Calculated properties

We ran rev-vdW-DF2 on a vacancy of Se beside a vacancy of Se in free-standing monolayer PdSe2 (pentagonal) (remark: not checked against measurements) and found that its E_bind (positive = bound) for neutral defects is -0.20 eV.

We ran scalar-relativistic r²SCAN on the isolated neutral N–Si diatomic system (lowest electronic state found, interaction energy divided by the bare nuclear Coulomb repulsion) (remark: not checked against measurements) and found that its screening function at r = 0.1 Å is 0.530, its screening function at r = 0.125 Å is 0.466, its screening function at r = 0.2 Å is 0.334, its screening function at r = 0.25 Å is 0.273, its screening function at r = 0.3 Å is 0.221 and its screening function at r = 0.35 Å is 0.178.

We ran rev-vdW-DF2//r²SCAN+rVV10 on the reaction N-H* + MoF6 → N-MoF5* + HF on non-crystalline Si3N4 with areal densities of 4.3 F and 4.3 NH per square nanometre (supercell area of 1.16 nm²) (remark: r2SCAN+rVV10 missed its lab check on barriers; its edge-sharing tetrahedra may be unusually reactive; one patch of a glass that a learned potential made; the slab has a lower form) and found that its activation barrier relative to the adsorbed state is 0.92 eV and its TS energy relative to separated reactants is 0.61 eV.

When an O atom (bonded to 2 In, 1 Ga and 1 Zn; 2.51 Å from the defect) at interstitial H (charge -1; as a hydroxyl; nearest metals Zn at 2.3 Å, Ga at 2.3 Å, In at 2.5 Å, Ga at 2.8 Å and In at 2.8 Å) in amorphous InGaZnO4 generated with a cooling rate of 3 K/ps is calculated with r2SCAN (remark: not checked against measurements; a learned potential made the glass; it may ionize in a larger cell; metals trap two of the electrons, and in HSE06 such forms are almost never as stable as charge +1; without the cell's charged background, about 0.2 eV higher per unit of positive charge; with the core hole its sign may differ), the O 1s binding energy shift in the initial-state approximation, relative to the O mean in the pristine film is 0.05 eV and the initial-state oxygen 1s core-electron binding energy minus that of the same atom without the defect is -0.13 eV.

When Ru(CH2CHCHCH2)(ads) → Ru(CH2CHCHCH)(ads) + H(ads) on the Ru(10-11) surface is calculated with optB88-vdW//rev-vdW-DF2 (remark: the same calculation in rev-vdW-DF2 missed its lab check), the activation barrier relative to the adsorbed reactant is 0.47 eV.

When an N atom (bonded to 3 C and Al) of gaseous (ethyldimethylamine)trihydridoaluminium (AlH3(NEtMe2)) (single molecule in vacuum) is calculated with r²SCAN+rVV10, the shortest N–C bond length is 1.48 Å, the longest N–C bond is 1.49 Å and the N–Al bond length is 2.05 Å.

We ran rev-vdW-DF2 on c-[CH2CH2CH2CHCH] adsorbed on Mo5Si3(110) with Si termination (remark: this method missed its lab check) and found that its Ead (negative = bound) is -1.55 eV and its formation energy relative to CH4(g) and H2(g) is 3.26 eV.

When an In atom (with a share of the trapped electrons; neighbours O at 2.30, 2.31, 2.53 and 2.61 Å; nearest metal In at 2.99 Å; 3.05 Å from the defect) at interstitial H (charge -1; as a hydroxyl; nearest metals Ga at 2.4 Å, In at 2.4 Å, Zn at 2.5 Å, Zn at 2.7 Å and In at 3.1 Å) in amorphous In-Ga-Zn oxide (In:Ga:Zn = 2:2:1) is calculated with LAK ΔSCF on r²SCAN geometries (remark: not checked against measurements; a learned potential made the glass; metals trap two of the electrons, and in HSE06 such forms are almost never as stable as charge +1; includes a lasting rearrangement of the glass; without the cell's charged background, about 0.2 eV higher per unit of positive charge), the In 3d core-level binding energy shift relative to the In average in the defect-free film is 0.05 eV.

We ran ωB97X-D3(BJ) on gaseous ReO3Br⁻ (doublet, anion of: bromotrioxorhenium) and found that its maximum Hirshfeld spin population ρs(O) is 0.33 and its Hirshfeld atomic spin population of bromine is 0.07.

We ran PBEsol on Ga-doped m-ZrO2 (P21/c), 6.25 cat% Ga, with 1.56% compensating O vacancies (zero stress, one Zr30Ga2O63 special quasirandom structure (SQS)) (remark: not checked against measurements) and found that its shortest pseudocubic lattice parameter is 5.130 Å, its intermediate axis length of the pseudocubic unit cell is 5.177 Å and its long-axis lattice parameter of the pseudocubic cell is 5.306 Å.

We ran rev-vdW-DF2 on Pt(MeCp)Me3 adsorbed on bare RuAl(110) (coverage 1.00 per nm², intact) (remark: partly dissociated, with a bond stretched by over 18%; at best metastable, as a reacted form is lower in r2SCAN+rVV10) and found that its shortest Pt(adsorbate)-Al(surface) bond length is 2.38 Å.

We ran PBEsol ΔSCF on r²SCAN+rVV10 geometries on a C atom (bonded to 2 H, N and C; one of 2 alike) of intact adsorbed HNEt2 on amorphous Al2O3 with 7.2 OH groups/nm² (adsorption density 0.90 nm⁻²) (remark: not checked against measurements; one small patch, and a learned potential made the glass; the surface is metastable, as it has a lower form) and found that its core-level C 1s binding-energy shift (relative to C bonded to 2 H, N and C in gaseous HNEt2) is 0.18 eV.

When the etch step (*O)3Si(NH2) + HF(g) + NH3(g) → (*O)2SiF(NH2) + *OH + NH3(g) (HF breaking the Si-O back bond, with NH3 as the proton's relay) on α-cristobalite SiO2(101) with 4.9 NH2 per nm² (1.63 nm² cell) is calculated with r²SCAN+rVV10 (remark: the surface is metastable, as it has a lower form), the ΔZPE‡ (relative to the adsorbed state) is 0.02 eV, the ZPE correction to the transition-state energy relative to the separated reactants is 0.18 eV, the zero-point energy correction to the co-adsorption energy of the two reactant molecules is 0.17 eV and the zero-point energy correction to the reaction energy from separated reactants to separated products is 0.12 eV.

When the ligand transfer F* + Si(CH3)4 → CH3* + SiF(CH3)3, which hands CH3 to a top Ga atom (originally bonded to 3 F and 2 O) on fluorinated β-Ga2O3(010), with 11.6 F per nm² (1.37 nm² cell) is calculated with r²SCAN+rVV10 (remark: this method missed its lab check on barriers; a lower path may exist; the product has a lower form; the surface is metastable, as it has a lower form), the overall barrier height with desorption, max(Ej − Ei) for state j after state i is 1.55 eV.

When AlCl3 adsorbed on bare TiC(100) (coverage 0.82 per nm², intact) is calculated with vdW-DF2 (remark: the same calculation in r2SCAN+rVV10 missed its lab check), the Ead referenced to 0.5 Al2Cl6 is -1.37 eV.

We ran r²SCAN+rVV10 on Sn(NMe2)4 adsorbed on hydroxylated anatase TiO2(001), with 4.7 terminal OH per nm² (molecular adsorption, coverage 0.78 nm⁻²) (remark: not checked against measurements; the real surface's reconstruction is left out) and found that its energy of adsorption, negative when adsorption is favorable is -1.79 eV.